We ran one-shot HSE06 on r2SCAN+rVV10 orbitals and geometries on a free-standing (001) slab of nonpolar orthorhombic (Pbcn) HfO2 with 6 cation layers (orientation given for a 4.9 × 5.7 × 5.2 Å bulk cell, each surface carrying 1 adsorbed H2O per 28 Å²) (remark: not checked against measurements; sensitive to the arrangement of H; the k-mesh can miss a band edge) and found that its electron affinity from the bulk CBM, averaged over both surfaces is 0.91 eV.
We ran HSE06 on r2SCAN+rVV10 geometries on a free-standing Hf0.5Zr0.5O2 slab (parent phase: polar orthorhombic Pca21, orientation: (001), cation layers: 6) (polar c axis, alternating Hf and Zr planes, 1×2 supercell, 1 OH⁻ adsorbed on the positive surface and 1 H⁺ on the negative surface per 53 Å² cell) (remark: not checked against measurements; sensitive to the arrangement of H; the k-mesh can miss a band edge) and found that its χ (bulk CBM, P⁺ surface) is 3.12 eV and its electron affinity from the bulk CBM at the negative polar surface is 2.03 eV.
We ran one-shot HSE06 on r2SCAN+rVV10 orbitals and geometries on a free-standing ZrO2 slab (parent phase: polar orthorhombic Pca21, orientation: (111), cation layers: 8) (c as the polar axis, lateral cell dimensions optimized, areas of the unrelaxed slab, no adsorbates) (remark: not checked against measurements; the k-mesh can miss a band edge) and found that its χ (bulk CBM, P⁺ surface) is 1.20 eV and its electron affinity from the bulk CBM at the negative polar surface is 3.91 eV.